Computed values

With r2SCAN with semicore states, we obtain for an O atom (bonded to 1 In, 1 Ga and 1 Zn at 1.82 to 2.17 Å) in amorphous InGaZnO4 of low density (5.24 g/cm³) (defect-free, quenched sample 3) (remark: such values missed their lab check; a learned potential made the glass) a NQCC C_Q for ¹⁷O of 4.28 MHz.